DFT results

Within DFT (PBEsol), Rh3InPb2 (space group #65) is found to have a crystal density of 13.10 g/cm3, an energy above the lowest-energy combination of other phases of 142 meV atom⁻¹ and a density of states at the Fermi level of 0.82 per eV per atom.

Within r2SCAN meta-GGA, RhGeTe (space group #61) is found to have a crystal density of 8.45 g/cm3, an energy above the lowest-energy combination of other phases of -51 meV atom⁻¹ and an E_coh of 4.38 eV atom⁻¹.

Mg12O11 (space group P4/mmm) was studied in r2SCAN meta-GGA, where its crystal density equals 3.45 g/cm3, its energy above the lowest-energy combination of other phases equals 49 meV atom⁻¹, its E_coh equals 5.05 eV atom⁻¹ and its density of states at the Fermi level equals 0.02 per eV per atom.

SiOSe3 (space group P31) was studied in r2SCAN+rVV10, where its crystal density equals 3.48 g/cm3, its energy above the lowest-energy combination of other phases equals 114 meV atom⁻¹ and its E_coh equals 4.11 eV atom⁻¹.

Within r2SCAN+rVV10, Cs3Al2H3F6 (space group #176) is found to have a crystal density of 2.72 g/cm3, an energy above the lowest-energy combination of other phases of 61 meV atom⁻¹ and an E_coh of 4.05 eV atom⁻¹.

SrLa2Ni9In6 (space group #191) was studied in r2SCAN meta-GGA, where its crystal density equals 8.06 g/cm3, its energy above the lowest-energy combination of other phases equals 70 meV atom⁻¹, its E_coh equals 3.94 eV atom⁻¹ and its density of states at the Fermi level equals 0.56 per eV per atom.

FeSi15H14 (space group #1) was studied in r2SCAN meta-GGA, where its crystal density equals 2.04 g/cm3, its energy above the lowest-energy combination of other phases equals 122 meV atom⁻¹ and its E_coh equals 3.49 eV atom⁻¹.

Li2Sr2Sn2Te5 (space group #164) was studied in r2SCAN+rVV10, where its crystal density equals 5.12 g/cm3, its energy above the lowest-energy combination of other phases equals 29 meV atom⁻¹ and its E_coh equals 3.55 eV atom⁻¹.